Computed values

Pt6CuSb (Fm-3m)
functional: GGA-PBEsol
remark: without LO-TO splitting
highest phonon wavenumber at q = 0 (without LO–TO splitting): 200 1/cm

SrFeGe (P4/nmm)
functional: GGA-PBEsol
remark: not the ground state; without LO-TO splitting
highest phonon wavenumber at q = 0 (without LO–TO splitting): 269 1/cm